Calculated properties

With r²SCAN, we obtain for Sr substituting for Ca in CaFeCoC2 (space group I-4m2) (1 in 5) a substitution energy of 0.28 eV.
Calculations on an ultrathin sheet of CdCl2-type cobalt dichloride (3-layer) with r2SCAN+rVV10 yield a net moment of 1.00 μB per atom.
With BEEF-vdW, we obtain for a neutral Si-on-Sn antisite defect (next to 3 Ge and 1 Si) in GeSi4Sn (space group #156) (36-atom simulation cell, with respect to the elemental phases) (remark: doubtful: it includes the strain energy of another functional's geometry) a defect formation energy of -0.77 eV.
Calculations on a neutral Y vacancy (site 1 of 2) in La3Y2LuO9 (space group P3m1) (30-atom cell) with r²SCAN (remark: doubtful: the moment doesn't fit the electron count, so bands are partly filled on this k-mesh) yield a calculated widest gap near the Fermi level of 1.637 eV and a calculated gap between filled and empty levels of 0.000 eV.
With HSE, we obtain for AlRhRuSi (110) (space group #216) (4.2 Å thick layer) (remark: doubtful: it includes the strain energy of another functional's geometry) a surface energy of 2.05 J/m².
Calculations on Co2FePt (100) (space group #119) (3.6 Å thick layer) with EAM (force field) yield a surface energy of 2.50 J/m².
With r²SCAN, we obtain for Zn substituting for Ga (site 6 of 7) in Ga7P6As (space group R3m) (1 in 21) a substitution energy of 0.89 eV.
With r²SCAN, we obtain for the (0001) face of Hf2Se (dihafnium selenide) (space group #194) (12.2 Å thick layer) a mean distance to the nearest neighbour of 2.727 Å, a distance between the film's outermost nuclei of 9.804 Å and a shortest distance between two atoms of 2.720 Å.